Calculated properties

compound  symmetry  system  theory  remark  work function φ [eV]
NbSn2S6  -  substitutional Sb on the Sn site in a sheet, 1 in 8  r²SCAN-L  -  6.0
Ga2AlN2As  Imm2  (100) surface, 5.1 Å film  hybrid DFT (HSE06)  -  4.2
Y6In5Ga(010) surface  Cmmm, no. 65  15.6 Å film  r²SCAN+D3(BJ)-ATM+SOC  -  3.8
GaSn2Bi  I-42d  (110) surface, 4.5 Å film  DFT (PBEsol)  doubtful  4.1
YbAu2Si2(100) surface  I4/mmm, no. 139  8.5 Å film  HSE03  -  4.4
TiPt2Al  -  film, in (110) orientation,, about 8 Å thick, with Ga for the outermost Al  hybrid DFT (HSE06)  doubtful  4.5
HfTaAg(101) surface  P4/nmm, no. 129  12.8 Å film  MS-PBEl  -  3.9
Ba3Sr  P-6m2  (11-20) surface, 6.4 Å film  hybrid DFT (HSE06)  -  2.4